Formula; Case; Theory; Remark; Result
bare (110)-oriented tantalum surface; "surface Ta atom (bonded to 10 Ta, and to Si of the adsorbate; 0.1 Å above the adsorbate-free surface's top heavy atom) beside reacted SiCl4 (split into ClSi (on Ta) and 3 × Cl (on Ta)), surface coverage 0.81 nm⁻²"; PBEsol ΔSCF on r2SCAN+rVV10 geometries; "its lab check passed, but had no case like this; other products may be lower"; "Ta 4f7/2 BE (vs. E_F, one-point calibration to experiment) 22.05 eV; XPS chemical shift of Ta 4f7/2 from the substrate component 0.49 eV"
bare θ-TaN(0001), ending in Ta; "surface Ta atom (bonded to H and 3 N; level with the adsorbate-free surface's top heavy atom) beside reacted EtOH (split into C2H5O (on Ta) and H (on Ta)), surface coverage 1.12 nm⁻²"; r2SCAN ΔSCF on r2SCAN+rVV10 geometries; "its lab check passed, but had no case like this; the surface is metastable, as it has a lower form; its calibration, in a metal, may not carry over; other products may be lower"; Ta 4f7/2 BE (vs. E_F, one-point calibration to experiment) 22.58 eV